Relaxed structures from a DFT study of these cases:
- HfCl4 adsorbed on a full inhibitor layer of 3-hexyne (bound by hexyne + H* → C6H11*; 3.1 per nm²) on TiN(111), with a full layer of O in the places of the next N, and H on one O in three
- the reaction O-H* + HfCl4 → O-HfCl3* + HCl at a full inhibitor layer of 3-hexyne (bound by hexyne + H* → C6H11*; 3.1 per nm²) on TiN(111), with a full layer of O in the places of the next N, and H on one O in three
- the reaction O-[C6H11]* + HfCl4 → O-HfCl3* + [C6H11]Cl at a full inhibitor layer of 3-hexyne (bound by hexyne + H* → C6H11*; 3.1 per nm²) on TiN(111), with a full layer of O in the places of the next N, and H on one O in three
- HfCl4 adsorbed on a full inhibitor layer of 3-hexyne (bound by hexyne + H* → C6H11*; 3.1 per nm²), less one molecule per cell, on TiN(111), with a full layer of O in the places of the next N, and H on one O in three
- the reaction O-H* + HfCl4 → O-HfCl3* + HCl at a full inhibitor layer of 3-hexyne (bound by hexyne + H* → C6H11*; 3.1 per nm²), less one molecule per cell, on TiN(111), with a full layer of O in the places of the next N, and H on one O in three
- the reaction O-[C6H11]* + HfCl4 → O-HfCl3* + [C6H11]Cl at a full inhibitor layer of 3-hexyne (bound by hexyne + H* → C6H11*; 3.1 per nm²), less one molecule per cell, on TiN(111), with a full layer of O in the places of the next N, and H on one O in three

They can include metastable forms and reference structures, such as a clean host or a free molecule. Learned potentials proposed many of the starting structures, and made any amorphous part.

A slab (C30Cl3H56HfN63O42Ti84), relaxed in r2SCAN+rVV10 with the first 84 atoms held:
279
Lattice="13.6884 0 0 -6.8442 11.8545 0 0 0 32.5" pbc="T T F"
O 4.563 0 6
O 1.629 0.565 6
O 12.385 1.129 6
O 9.452 1.694 6
O 6.518 2.258 6
O 3.585 2.823 6
O 0.652 3.387 6
O -2.281 3.952 6
O 8.474 4.516 6
O 5.541 5.081 6
O 2.607 5.645 6
O -0.326 6.21 6
O -3.259 6.774 6
O 7.496 7.339 6
O 4.563 7.903 6
O 1.63 8.467 6
O -1.304 9.032 6
O -4.237 9.597 6
O 6.518 10.161 6
O 3.585 10.726 6
O 0.652 11.29 6
Ti 9.126 0 6.95
Ti 6.192 0.565 6.95
Ti 3.259 1.129 6.95
Ti 0.326 1.694 6.95
Ti 11.081 2.258 6.95
Ti 8.148 2.823 6.95
Ti 5.215 3.387 6.95
Ti 2.281 3.952 6.95
Ti -0.652 4.516 6.95
Ti 10.103 5.081 6.95
Ti 7.17 5.645 6.95
Ti 4.237 6.21 6.95
Ti 1.304 6.774 6.95
Ti -1.63 7.339 6.95
Ti -4.563 7.903 6.95
Ti 6.192 8.467 6.95
Ti 3.259 9.032 6.95
Ti 0.326 9.597 6.95
Ti -2.607 10.161 6.95
Ti -5.541 10.726 6.95
Ti 5.215 11.29 6.95
N 0 0 8.17
N 10.755 0.565 8.17
N 7.822 1.129 8.17
N 4.889 1.694 8.17
N 1.956 2.258 8.17
N -0.978 2.823 8.17
N 9.777 3.387 8.17
N 6.844 3.952 8.17
N 3.911 4.516 8.17
N 0.978 5.081 8.17
N -1.956 5.645 8.17
N 8.8 6.21 8.17
N 5.866 6.774 8.17
N 2.933 7.339 8.17
N 0 7.903 8.17
N -2.933 8.467 8.17
N 7.822 9.032 8.17
N 4.889 9.597 8.17
N 1.956 10.161 8.17
N -0.978 10.726 8.17
N -3.911 11.29 8.17
Ti 4.563 0 9.389
Ti 1.629 0.565 9.389
Ti 12.385 1.129 9.389
Ti 9.452 1.694 9.389
Ti 6.518 2.258 9.389
Ti 3.585 2.823 9.389
Ti 0.652 3.387 9.389
Ti -2.281 3.952 9.389
Ti 8.474 4.516 9.389
Ti 5.541 5.081 9.389
Ti 2.607 5.645 9.389
Ti -0.326 6.21 9.389
Ti -3.259 6.774 9.389
Ti 7.496 7.339 9.389
Ti 4.563 7.903 9.389
Ti 1.63 8.467 9.389
Ti -1.304 9.032 9.389
Ti -4.237 9.597 9.389
Ti 6.518 10.161 9.389
Ti 3.585 10.726 9.389
Ti 0.652 11.29 9.389
N 9.125 0.003 10.604
N 6.185 0.562 10.61
N 3.261 1.127 10.619
N 0.332 1.684 10.614
N 11.082 2.259 10.606
N 8.15 2.822 10.612
N 5.224 3.384 10.613
N 2.285 3.948 10.616
N -0.656 4.519 10.612
N 10.102 5.091 10.61
N 7.173 5.645 10.618
N 4.24 6.205 10.612
N 1.307 6.775 10.612
N -1.627 7.344 10.613
N -4.563 7.906 10.618
N 6.2 8.463 10.617
N 3.266 9.032 10.614
N 0.323 9.598 10.615
N -2.609 10.161 10.617
N -5.531 10.716 10.614
N 5.219 11.288 10.611
Ti 10.757 0.55 11.81
Ti 7.806 1.129 11.824
Ti 1.955 2.25 11.833
Ti -0.961 2.826 11.825
Ti 9.783 3.407 11.824
Ti 6.855 3.954 11.823
Ti 3.924 4.494 11.841
Ti 0.974 5.073 11.824
Ti -1.957 5.652 11.808
Ti 2.95 7.34 11.829
Ti 4.909 9.59 11.829
Ti 1.963 10.164 11.824
Ti -0.983 10.725 11.824
Ti 4.894 1.691 11.867
Ti 8.803 6.208 11.86
Ti 5.876 6.773 11.852
Ti -0.005 7.902 11.852
Ti -2.935 8.475 11.864
Ti 7.816 9.037 11.851
Ti -3.907 11.288 11.862
Ti -6.823 11.828 11.854
N 12.378 1.127 13.03
N 9.454 1.693 13.031
N -2.276 3.96 13.05
N 1.634 8.449 13.05
N 1.641 0.566 13.083
N 6.524 2.277 13.065
N 3.586 2.829 13.06
N 0.667 3.371 13.061
N 8.468 4.519 13.072
N 5.553 5.083 13.076
N 2.608 5.651 13.056
N -0.321 6.201 13.066
N -3.248 6.768 13.074
N 7.504 7.342 13.077
N 4.561 7.903 13.068
N -1.294 9.032 13.061
N -4.24 9.595 13.087
N 6.502 10.148 13.071
N 3.584 10.718 13.054
N 0.651 11.292 13.057
N -2.272 11.845 13.084
Ti 3.309 1.173 14.232
Ti 0.283 1.65 14.248
Ti 8.174 2.798 14.239
Ti 2.292 3.994 14.245
Ti -0.618 4.487 14.226
Ti 6.183 8.433 14.229
Ti 3.191 9.021 14.243
Ti 0.358 9.576 14.232
Ti -2.587 10.107 14.235
Ti -5.594 10.734 14.221
Ti 5.219 11.334 14.229
Ti 9.108 0.011 14.274
Ti 6.203 0.615 14.255
Ti 11.088 2.264 14.277
Ti 5.194 3.381 14.269
Ti 10.068 5.077 14.264
Ti 7.187 5.685 14.288
Ti 4.244 6.213 14.297
Ti 1.307 6.765 14.331
Ti -1.62 7.364 14.263
Ti -4.522 7.872 14.274
O 10.739 0.601 15.187
O 7.843 1.119 15.23
O -0.983 2.793 15.195
O 9.818 3.379 15.192
O 3.912 4.535 15.222
O 0.983 5.079 15.237
O 0.02 7.88 15.218
O 1.968 10.184 15.229
O 4.899 1.704 15.257
O 8.816 6.204 15.267
O 5.865 6.755 15.26
O 2.944 7.334 15.254
O -2.928 8.466 15.252
O 6.824 11.821 15.262
O -3.9 11.314 15.358
O 1.911 2.227 15.504
O -1.904 5.608 15.523
O 7.759 9.06 15.521
O -0.925 10.745 15.503
O 6.875 3.921 15.555
O 4.868 9.616 15.559
H -3.861 11.247 16.331
H 3.302 11.065 16.802
C 1.881 2.228 16.922
H 3.828 3.058 16.88
H -0.361 4.027 16.935
C -1.846 5.572 16.947
H -1.241 8.686 16.917
C 4.722 9.6 16.943
C -0.753 10.737 16.91
H 8.378 2.457 17.033
C 6.916 3.952 16.988
H 5.042 4.799 17.048
H 5.287 7.596 17.011
H 6.073 0.978 17.111
H 0.087 1.179 17.058
H 10.931 2.986 17.107
H 1.43 9.089 17.105
H 9.002 4.073 17.168
H 2.057 4.917 17.217
H -2.909 7.352 17.165
H 4.854 11.675 17.242
C 8.204 3.419 17.525
Hf 7.635 9.039 17.52
C -0.698 9.384 17.542
C 4.142 10.874 17.468
C 6.181 0.019 17.603
C 0.878 1.672 17.605
C 2.991 2.982 17.563
C -1.16 4.394 17.57
C 5.876 4.462 17.649
C 5.069 8.473 17.624
C -2.414 6.537 17.672
C 11.573 3.259 17.939
H 0.651 7.743 17.931
C 0.691 8.83 17.859
Cl -3.862 9.838 17.943
C 2.546 4.37 18.022
H 12.122 2.371 18.243
Cl 8.003 6.916 18.302
H 3.355 2.4 18.408
H 3.4 4.949 18.354
H 3.104 6.989 18.395
H -0.674 4.753 18.478
H -1.268 9.447 18.469
H 10.938 3.559 18.77
H 1.039 9.217 18.817
H 9.906 0.124 18.916
H 1.846 4.31 18.858
C 3.62 11.039 18.89
C 8.369 3.221 19.031
C 6.449 0.022 19.082
C 0.683 1.793 19.1
C 5.794 4.726 19.132
C 4.795 8.193 19.083
H 9.171 2.503 19.203
C -2.468 6.511 19.182
H 2.925 10.249 19.167
Cl 6.963 10.507 19.242
H 7.027 0.918 19.315
H -0.214 1.225 19.341
H 0.435 2.832 19.345
H 5.228 5.65 19.252
C 3.442 7.499 19.297
H 0.244 11.036 19.357
H 7.478 2.827 19.509
H 8.647 4.144 19.541
H 6.781 4.946 19.522
H -2.763 5.512 19.514
H -3.276 7.175 19.495
H 5.597 7.555 19.457
H 4.482 0.763 19.631
H -0.321 6.366 19.63
H 2.674 8.224 19.558
H 4.408 11.102 19.636
H 2.267 0.411 19.662
H 4.848 9.097 19.675
H 5.468 2.661 19.769
H -0.988 7.979 19.832
H -2.168 10.895 19.885
C 5.19 0 19.951
C 1.795 1.317 20.039
H 4.06 3.692 19.98
C 5.147 3.667 20.033
C -1.205 6.919 19.951
H 3.492 6.768 20.107
H 2.567 2.071 20.194
H 5.435 0.182 21
H 1.372 1.087 21.018
H -1.347 6.73 21.017
H 5.426 3.848 21.074

A slab (C24Cl4H47HfN63O42Ti84), relaxed in r2SCAN+rVV10 with the first 84 atoms held:
265
Lattice="13.6884 0 0 -6.8442 11.8545 0 0 0 30" pbc="T T F"
O 4.563 0 6
O 1.629 0.565 6
O 12.385 1.129 6
O 9.452 1.694 6
O 6.518 2.258 6
O 3.585 2.823 6
O 0.652 3.387 6
O -2.281 3.952 6
O 8.474 4.516 6
O 5.541 5.081 6
O 2.607 5.645 6
O -0.326 6.21 6
O -3.259 6.774 6
O 7.496 7.339 6
O 4.563 7.903 6
O 1.63 8.467 6
O -1.304 9.032 6
O -4.237 9.597 6
O 6.518 10.161 6
O 3.585 10.726 6
O 0.652 11.29 6
Ti 9.126 0 6.95
Ti 6.192 0.565 6.95
Ti 3.259 1.129 6.95
Ti 0.326 1.694 6.95
Ti 11.081 2.258 6.95
Ti 8.148 2.823 6.95
Ti 5.215 3.387 6.95
Ti 2.281 3.952 6.95
Ti -0.652 4.516 6.95
Ti 10.103 5.081 6.95
Ti 7.17 5.645 6.95
Ti 4.237 6.21 6.95
Ti 1.304 6.774 6.95
Ti -1.63 7.339 6.95
Ti -4.563 7.903 6.95
Ti 6.192 8.467 6.95
Ti 3.259 9.032 6.95
Ti 0.326 9.597 6.95
Ti -2.607 10.161 6.95
Ti -5.541 10.726 6.95
Ti 5.215 11.29 6.95
N 0 0 8.169
N 10.755 0.565 8.169
N 7.822 1.129 8.169
N 4.889 1.694 8.169
N 1.956 2.258 8.169
N -0.978 2.823 8.169
N 9.777 3.387 8.169
N 6.844 3.952 8.169
N 3.911 4.516 8.169
N 0.978 5.081 8.169
N -1.956 5.645 8.169
N 8.8 6.21 8.169
N 5.866 6.774 8.169
N 2.933 7.339 8.169
N 0 7.903 8.169
N -2.933 8.467 8.169
N 7.822 9.032 8.169
N 4.889 9.597 8.169
N 1.956 10.161 8.169
N -0.978 10.726 8.169
N -3.911 11.29 8.169
Ti 4.563 0 9.389
Ti 1.629 0.565 9.389
Ti 12.385 1.129 9.389
Ti 9.452 1.694 9.389
Ti 6.518 2.258 9.389
Ti 3.585 2.823 9.389
Ti 0.652 3.387 9.389
Ti -2.281 3.952 9.389
Ti 8.474 4.516 9.389
Ti 5.541 5.081 9.389
Ti 2.607 5.645 9.389
Ti -0.326 6.21 9.389
Ti -3.259 6.774 9.389
Ti 7.496 7.339 9.389
Ti 4.563 7.903 9.389
Ti 1.63 8.467 9.389
Ti -1.304 9.032 9.389
Ti -4.237 9.597 9.389
Ti 6.518 10.161 9.389
Ti 3.585 10.726 9.389
Ti 0.652 11.29 9.389
N 6.19 0.561 10.615
N 3.256 1.127 10.615
N 0.323 1.695 10.612
N 11.087 2.257 10.609
N 8.153 2.814 10.611
N 5.221 3.381 10.605
N 2.285 3.954 10.615
N -0.651 4.518 10.612
N 10.103 5.083 10.614
N 7.172 5.647 10.615
N 4.235 6.209 10.612
N 1.304 6.776 10.615
N -1.622 7.339 10.613
N -4.56 7.9 10.613
N 6.194 8.473 10.613
N 3.26 9.033 10.618
N 0.325 9.596 10.617
N -2.607 10.157 10.616
N -5.53 10.722 10.609
N 5.22 11.29 10.611
N 2.285 11.853 10.609
Ti 10.753 0.556 11.823
Ti 7.817 1.111 11.82
Ti 4.882 1.683 11.845
Ti 1.951 2.254 11.821
Ti -0.968 2.837 11.848
Ti 9.784 3.387 11.835
Ti 6.86 3.943 11.82
Ti 3.925 4.499 11.831
Ti 0.975 5.074 11.839
Ti -1.962 5.649 11.818
Ti 8.809 6.204 11.849
Ti 5.873 6.788 11.832
Ti 2.946 7.343 11.833
Ti 7.821 9.03 11.841
Ti 4.89 9.602 11.837
Ti -0.978 10.727 11.839
Ti -6.819 11.847 11.831
Ti -0.004 7.901 11.856
Ti -2.926 8.457 11.854
Ti 1.95 10.172 11.853
Ti -3.897 11.294 11.855
N 12.382 1.133 13.045
N 5.535 5.08 13.047
N 1.636 0.568 13.075
N 9.449 1.694 13.059
N 6.526 2.261 13.055
N 3.589 2.835 13.053
N 0.673 3.376 13.068
N -2.269 3.942 13.058
N 8.478 4.526 13.057
N 2.604 5.654 13.061
N -0.323 6.201 13.075
N -3.252 6.769 13.079
N 7.507 7.332 13.071
N 4.567 7.907 13.08
N 1.632 8.451 13.069
N -1.292 9.034 13.07
N -4.237 9.609 13.063
N 6.505 10.15 13.061
N 3.593 10.709 13.061
N 0.648 11.292 13.079
N -2.284 11.842 13.07
Ti 6.154 0.587 14.203
Ti 3.298 1.174 14.202
Ti 8.179 2.893 14.246
Ti -0.609 4.486 14.247
Ti 10.124 5.03 14.206
Ti 7.096 5.625 14.244
Ti -2.602 10.101 14.236
Ti -5.613 10.698 14.246
Ti 5.214 11.327 14.233
Ti 2.334 11.81 14.232
Ti 0.29 1.679 14.252
Ti 11.083 2.259 14.311
Ti 5.227 3.394 14.292
Ti 2.294 3.995 14.259
Ti 4.233 6.215 14.296
Ti 1.302 6.776 14.344
Ti -1.624 7.367 14.251
Ti -4.554 7.971 14.25
Ti 6.233 8.43 14.266
Ti 3.21 9.021 14.271
Ti 0.37 9.572 14.265
O 10.748 0.584 15.228
O 4.891 1.717 15.232
O -0.975 2.8 15.234
O 6.852 3.935 15.247
O 3.939 4.524 15.229
O 5.867 6.758 15.247
O 0.007 7.881 15.25
O 6.842 11.841 15.217
O 9.789 3.377 15.258
O 0.993 5.081 15.255
O 2.939 7.322 15.26
O -2.935 8.466 15.256
O 7.83 9.035 15.265
O 1.959 10.176 15.266
O 7.83 1.129 15.377
O 8.795 6.189 15.374
O -3.908 11.301 15.376
O 1.981 2.262 15.53
O -1.943 5.607 15.519
O 4.89 9.645 15.501
O -0.979 10.738 15.519
H 7.792 1.071 16.341
H 8.874 6.128 16.337
H -3.942 11.416 16.339
C 2.138 2.066 16.921
H 3.984 3.136 16.933
C -2.004 5.602 16.926
H -1.302 8.668 16.926
C 4.918 9.652 16.918
C -1.012 10.767 16.925
H 5.303 11.76 16.907
H 0.637 0.621 16.977
H 5.647 1 17.008
H -0.363 4.243 17.016
H -3.211 7.309 16.992
H 4.825 7.57 17.021
H 11.209 2.844 17.248
H 1.182 9.071 17.334
H 2.187 4.849 17.381
H 2.82 11.365 17.374
C 5.745 0.08 17.574
C 1.378 1.162 17.55
C 3.164 2.913 17.608
C -1.196 4.558 17.641
C -2.736 6.522 17.566
C 4.886 8.496 17.578
C -0.951 9.434 17.608
C 4.946 10.997 17.59
C 11.693 3.331 18.092
C 0.437 9.056 18.129
C 2.591 4.214 18.171
C 3.584 11.414 18.152
Cl 6.443 4.989 18.311
H 3.586 2.324 18.426
H -1.661 9.452 18.441
H 5.676 10.955 18.404
H 10.472 0.582 18.536
H -0.751 5.04 18.517
H 0.415 8.045 18.546
H -5.531 10.502 18.53
H -1.325 2.607 18.563
H 3.38 4.769 18.681
H -3.867 11.064 18.734
H 10.918 3.602 18.812
H 1.794 4.011 18.89
H 0.765 9.744 18.912
C 1.482 0.768 18.989
H 7.135 1.948 18.973
H -4.243 8.3 19.032
H 3.275 10.751 18.962
C 5.81 0.232 19.061
C -2.837 6.644 19.058
H 8.684 6.722 19.124
H 3.38 6.846 19.124
C 4.932 8.365 19.064
C -4.89 11.169 19.113
H 7.975 0.414 19.164
H 5.769 7.706 19.318
H 4.944 0.806 19.412
H -2 7.25 19.432
H 0.492 0.856 19.453
C 7.085 0.971 19.468
H -2.743 5.67 19.542
C -4.147 7.305 19.475
H 2.808 8.461 19.498
H 5.142 9.322 19.547
H 2.145 1.429 19.552
C 3.643 7.773 19.637
H -1.073 11.121 19.566
H -4.899 10.827 20.151
H 7.134 1.126 20.547
Hf 6.71 4.616 20.567
H -4.222 7.407 20.559
H 3.742 7.563 20.704
Cl 8.803 3.751 21.009
Cl 5.013 3.228 21.287
Cl 6.528 6.56 21.787

A slab (C24H47N63O42Ti84), relaxed in r2SCAN+rVV10 with the first 84 atoms held:
260
Lattice="13.6884 0 0 -6.8442 11.8545 0 0 0 27.5" pbc="T T F"
O 4.563 0 6
O 1.629 0.565 6
O 12.385 1.129 6
O 9.452 1.694 6
O 6.518 2.258 6
O 3.585 2.823 6
O 0.652 3.387 6
O -2.281 3.952 6
O 8.474 4.516 6
O 5.541 5.081 6
O 2.607 5.645 6
O -0.326 6.21 6
O -3.259 6.774 6
O 7.496 7.339 6
O 4.563 7.903 6
O 1.63 8.467 6
O -1.304 9.032 6
O -4.237 9.597 6
O 6.518 10.161 6
O 3.585 10.726 6
O 0.652 11.29 6
Ti 9.126 0 6.95
Ti 6.192 0.565 6.95
Ti 3.259 1.129 6.95
Ti 0.326 1.694 6.95
Ti 11.081 2.258 6.95
Ti 8.148 2.823 6.95
Ti 5.215 3.387 6.95
Ti 2.281 3.952 6.95
Ti -0.652 4.516 6.95
Ti 10.103 5.081 6.95
Ti 7.17 5.645 6.95
Ti 4.237 6.21 6.95
Ti 1.304 6.774 6.95
Ti -1.63 7.339 6.95
Ti -4.563 7.903 6.95
Ti 6.192 8.467 6.95
Ti 3.259 9.032 6.95
Ti 0.326 9.597 6.95
Ti -2.607 10.161 6.95
Ti -5.541 10.726 6.95
Ti 5.215 11.29 6.95
N 0 0 8.169
N 10.755 0.565 8.169
N 7.822 1.129 8.169
N 4.889 1.694 8.169
N 1.956 2.258 8.169
N -0.978 2.823 8.169
N 9.777 3.387 8.169
N 6.844 3.952 8.169
N 3.911 4.516 8.169
N 0.978 5.081 8.169
N -1.956 5.645 8.169
N 8.8 6.21 8.169
N 5.866 6.774 8.169
N 2.933 7.339 8.169
N 0 7.903 8.169
N -2.933 8.467 8.169
N 7.822 9.032 8.169
N 4.889 9.597 8.169
N 1.956 10.161 8.169
N -0.978 10.726 8.169
N -3.911 11.29 8.169
Ti 4.563 0 9.389
Ti 1.629 0.565 9.389
Ti 12.385 1.129 9.389
Ti 9.452 1.694 9.389
Ti 6.518 2.258 9.389
Ti 3.585 2.823 9.389
Ti 0.652 3.387 9.389
Ti -2.281 3.952 9.389
Ti 8.474 4.516 9.389
Ti 5.541 5.081 9.389
Ti 2.607 5.645 9.389
Ti -0.326 6.21 9.389
Ti -3.259 6.774 9.389
Ti 7.496 7.339 9.389
Ti 4.563 7.903 9.389
Ti 1.63 8.467 9.389
Ti -1.304 9.032 9.389
Ti -4.237 9.597 9.389
Ti 6.518 10.161 9.389
Ti 3.585 10.726 9.389
Ti 0.652 11.29 9.389
N 9.13 -0.001 10.609
N 6.19 0.56 10.616
N 3.257 1.127 10.616
N 0.323 1.694 10.613
N 11.087 2.256 10.609
N 8.154 2.814 10.612
N 5.222 3.381 10.604
N 2.285 3.952 10.615
N -0.651 4.518 10.612
N 10.103 5.083 10.615
N 7.174 5.647 10.615
N 4.236 6.208 10.612
N 1.304 6.776 10.614
N -1.624 7.339 10.613
N -4.56 7.9 10.614
N 6.195 8.473 10.613
N 3.26 9.033 10.618
N 0.324 9.597 10.617
N -2.607 10.158 10.618
N -5.53 10.723 10.61
N 5.22 11.29 10.613
Ti 10.753 0.556 11.826
Ti 7.818 1.111 11.822
Ti 4.883 1.683 11.846
Ti 1.95 2.252 11.821
Ti -0.968 2.838 11.848
Ti 9.785 3.385 11.837
Ti 6.86 3.944 11.823
Ti 3.926 4.498 11.831
Ti 0.976 5.074 11.837
Ti -1.962 5.649 11.818
Ti 5.875 6.788 11.832
Ti 2.946 7.342 11.829
Ti 7.822 9.031 11.844
Ti 4.89 9.602 11.837
Ti -0.977 10.728 11.841
Ti -6.819 11.847 11.836
Ti 8.81 6.204 11.852
Ti -0.005 7.901 11.856
Ti -2.925 8.458 11.857
Ti 1.949 10.173 11.854
Ti -3.899 11.294 11.856
N 12.382 1.131 13.048
N 5.537 5.08 13.046
N 1.636 0.568 13.076
N 9.452 1.694 13.062
N 6.526 2.263 13.056
N 3.59 2.836 13.051
N 0.673 3.375 13.067
N -2.269 3.94 13.057
N 8.478 4.527 13.059
N 2.603 5.654 13.056
N -0.323 6.201 13.072
N -3.252 6.77 13.079
N 7.508 7.332 13.073
N 4.568 7.907 13.077
N 1.63 8.45 13.065
N -1.292 9.035 13.07
N -4.236 9.61 13.065
N 6.505 10.15 13.064
N 3.594 10.709 13.062
N 0.649 11.292 13.079
N -2.284 11.844 13.07
Ti 6.156 0.586 14.204
Ti 3.299 1.176 14.202
Ti 8.18 2.894 14.245
Ti -0.611 4.487 14.241
Ti 10.126 5.03 14.205
Ti 7.094 5.624 14.248
Ti -1.625 7.368 14.249
Ti -2.599 10.103 14.238
Ti -5.612 10.697 14.246
Ti 5.214 11.324 14.241
Ti 2.333 11.81 14.231
Ti 0.29 1.677 14.252
Ti 11.084 2.255 14.317
Ti 5.229 3.396 14.293
Ti 2.293 3.995 14.255
Ti 4.234 6.213 14.284
Ti 1.301 6.777 14.341
Ti -4.552 7.973 14.251
Ti 6.233 8.43 14.268
Ti 3.208 9.021 14.263
Ti 0.369 9.573 14.265
O 10.752 0.58 15.234
O 4.89 1.72 15.232
O -0.974 2.801 15.234
O 3.937 4.524 15.224
O 0.992 5.082 15.25
O 5.864 6.759 15.247
O 2.934 7.318 15.249
O 0.007 7.88 15.248
O 6.841 11.84 15.223
O 9.792 3.378 15.259
O 6.853 3.938 15.252
O -2.933 8.468 15.258
O 7.83 9.035 15.267
O 1.961 10.174 15.263
O 7.83 1.13 15.379
O 8.8 6.192 15.376
O -3.907 11.303 15.377
O 1.984 2.274 15.533
O -1.937 5.605 15.516
O 4.879 9.628 15.505
O -0.97 10.741 15.524
H 7.79 1.077 16.343
H 8.888 6.136 16.338
H -3.94 11.42 16.34
C 2.143 2.086 16.926
H 3.988 3.149 16.943
C -1.981 5.603 16.924
H 4.645 7.519 16.948
H -1.27 8.675 16.948
C 4.829 9.594 16.922
C -0.999 10.776 16.932
H 0.672 0.615 16.962
H 5.619 1.003 16.997
H -0.359 4.221 16.998
H -3.174 7.319 16.995
H 5.338 11.67 16.977
H 11.185 2.863 17.26
H 2.165 4.874 17.318
H 1.217 9.097 17.319
H 2.809 11.426 17.317
C 1.399 1.163 17.547
C 4.695 8.421 17.54
C 5.737 0.092 17.573
C 3.156 2.953 17.611
C -1.178 4.55 17.632
C -2.695 6.533 17.567
C -0.914 9.448 17.621
C 4.896 10.92 17.628
C 11.698 3.337 18.095
C 2.584 4.277 18.127
C 0.484 9.083 18.126
C 3.536 11.413 18.13
H 10.469 0.57 18.534
H 3.559 2.384 18.451
H -1.324 2.598 18.547
H -0.713 5.027 18.499
H -1.612 9.468 18.464
H -5.573 10.498 18.491
H 5.577 10.816 18.479
H 3.374 4.861 18.605
H 0.473 8.076 18.552
H -3.897 11.014 18.718
H 10.944 3.62 18.833
H 1.795 4.096 18.862
H 5.839 6.411 18.941
H 0.82 9.781 18.896
H 3.144 10.759 18.91
C 1.49 0.753 18.981
H 6.874 2.14 18.96
H -4.393 8.122 19.001
C 4.637 8.22 19.019
C 5.778 0.268 19.058
C -2.789 6.664 19.057
C -4.919 11.14 19.09
H 7.898 0.716 19.185
H 8.744 6.459 19.192
H 3.689 7.725 19.268
H 6.748 7.867 19.341
H 4.842 0.731 19.398
H 0.501 0.859 19.444
H -2.027 7.375 19.405
C 6.945 1.172 19.464
C 9.523 7.167 19.482
C 5.8 7.349 19.5
H 2.166 1.391 19.553
H -2.569 5.718 19.554
H 4.639 9.171 19.556
H -0.989 11.163 19.573
H -4.947 10.784 20.122
H 6.955 1.354 20.54
H 5.712 7.112 20.563
H 9.461 7.31 20.562
